Computed values

optPBE-vdW run on tetragonal Rb₂SCl₄Br₂ (I4/mmm) finished: electron effective mass = 0.55 m0
DFT (PBEsol) run on Sr2TaNbN2O4 (P4bm) (remark: doubtful) finished: electron effective mass = 0.52 m0
HSE06 hybrid DFT run on Tl2HgSnS4 (C2) (remark: doubtful) finished: electron effective mass = 0.53 m0
DFT-LDA run on trigonal Pb₃Sn₃S₄Se₂ (P3m1) (remark: doubtful: the gap is so narrow that the bands may be inverted) finished: electron effective mass = 0.13 m0